Computed values

At the r²SCAN-D4//ωB97X-D3(BJ) level, the gas-phase dissociative ionization e⁻ + BF3(OH2) → BF3⁺ + H2O + 2 e⁻ (remark: not checked against measurements) shows a thermodynamic threshold energy at 0 K of 15.16 eV.
According to HSE06 on r²SCAN geometries, an O atom (bonded to 2 In and 1 Zn; 3.71 Å from the defect) at an O vacancy holding one H (charge +1; as H on metal; the missing O was bonded to 2 In and 1 Zn; nearest metals In at 2.0 Å, In at 2.2 Å, Zn at 2.6 Å, Ga at 3.4 Å and Ga at 3.6 Å) in amorphous InGaZnO4 (remark: such values missed their lab check; a learned potential made the glass; includes a lasting rearrangement of the glass) has a C_Q(¹⁷O) of 5.27 MHz.